First-principles data

crystal & system & method & remark & result \\
\hline
bare W(110) surface & reaction C4H11O3Si* + H2 → Si(nBu)(OH)3 + H* at a full inhibitor layer of butyltrihydroxysilane (bound by Si(nBu)(OH)3 → SiC4H11O3* + ½ H2; 5.4 per nm²), 1.48 nm² periodic slab model & optB88-vdW//r2SCAN+rVV10 & r2SCAN+rVV10 missed its lab check on layers' densities and losses; a higher saddle may lie on the way & transition-state energy (relative to the separated reactants) 1.58 eV; largest barrier from a minimum on the path itself 1.54 eV \\
NH-functionalized TiN(111) with all sites of the next N plane taken by NH & reaction N-H* + MoOCl4 → N-MoOCl3* + HCl, 0.93 nm² supercell, gas pressure 10 Pa & transition-state theory on r2SCAN+rVV10 & this method missed its lab check on sticking probabilities; crowded by its periodic images; its electronic state is in doubt; the adsorbed molecule is an ion; the path was followed in a higher electronic state; the saddle may be that of another motion & Arrhenius activation energy of the reaction from the adsorbed state (250 °C) 2.28 eV; log10 of the prefactor of the reaction from the adsorbed state in s⁻¹ (250 °C) 14.1; log10 of the rate constant of the reaction from the adsorbed state in s⁻¹ (250 °C) -7.9 \\
a-HfO$_2$ with 6.7 F/nm² & reaction Hf(NMe2)4 → Hf(NMe2)3* + NMe2* (Hf(NMe2)4 = tetrakis(dimethylamido)hafnium), 1.19 nm² periodic slab model & optB88-vdW//r2SCAN+rVV10 & r2SCAN+rVV10 missed its lab check on barriers; a lower path may exist; one patch of a glass that a learned potential made; the saddle may be that of another motion; the slab has a lower form & activation barrier (from the adsorbed state) 1.25 eV; transition-state energy (relative to the separated reactants) -1.50 eV \\
bare Ru(0001) surface & reaction CoCp2 → Co(C5H5)* + C5H5* (CoCp2 = bis(cyclopentadienyl)cobalt) at a full inhibitor layer of bis(dimethylamino)dimethylsilane (bound by SiMe2(NMe2)2 → SiC6H17N2* + ½ H2; 1.9 per nm²), 1.57 nm² supercell, gas pressure 10 Pa & transition-state theory on rev-vdW-DF2//r2SCAN+rVV10 & not checked against measurements; from a constrained structure, not a true saddle; the inhibitors move aside, over an unknown barrier; with estimated vibrations & log10 of the rate constant of the reaction from the adsorbed state in s⁻¹ (250 °C) 1.2 \\
bare Cu(111) surface & reaction Ru(C6H6)(chd) → C12H13Ru* + H* (by C-H scission; Ru(C6H6)(chd) = (benzene)(1,3-cyclohexadiene)ruthenium), 0.88 nm² supercell, gas pressure 10 Pa & transition-state theory on rev-vdW-DF2//r2SCAN+rVV10 & this method missed its lab check on sticking probabilities & Arrhenius activation energy of the reaction from the adsorbed state (250 °C) 0.79 eV; log10 of the rate constant of the reaction from the adsorbed state in s⁻¹ (250 °C) 5.0; log10 of the reverse rate constant in s⁻¹ (250 °C) 6.2; log10 of the reaction probability per collision (250 °C) -6.5 \\
amorphous MoO$_3$ surface bearing 4.1 OH groups per square nanometer, a model of the native oxide on Mo metal & reaction C2H5O* + H2O → EtOH + OH* at a full inhibitor layer of ethanol (bound by EtOH + OH* → C2H5O* + H2O; 3.4 per nm²), 1.46 nm² periodic slab model & rev-vdW-DF2//r2SCAN+rVV10 & r2SCAN+rVV10 missed its lab check on layers' densities and losses; one patch of a glass that a learned potential made & activation barrier (from the adsorbed state) 0.68 eV; transition-state energy (relative to the separated reactants) 0.33 eV; reaction energy (from the separated reactants to the separated products) 0.11 eV \\
clean distorted cubic-phase TaN(100) & reaction SiMe3(NMe2) → SiMe3* + NMe2* (SiMe3(NMe2) = (dimethylamino)trimethylsilane), 1.54 nm² periodic slab model & r2SCAN+rVV10 & the ideal slab's distortion is peculiar to this cell; the saddle may be that of another motion & Si-N distance at the transition state (a bond that the reaction breaks) 1.94 Å; lower bound on the transition state's imaginary frequency 70 cm-1 \\
a-SiO$_2$ with a surface OH coverage of 4.1 per nm² & Co(CO)3(NO) adsorbed on a full inhibitor layer of (dimethylamino)trimethylsilane (bound by SiMe3(NMe2) + H* → SiC3H9* + C2H7N; 2.8 per nm²), less one molecule per cell,, 1.45 nm² periodic slab model & ωB97M-V//r2SCAN+rVV10 & not checked against measurements; its electronic state is in doubt; one patch of a glass that a learned potential made; the slab has a lower form & molecular adsorption energy (negative if bound) -0.62 eV \\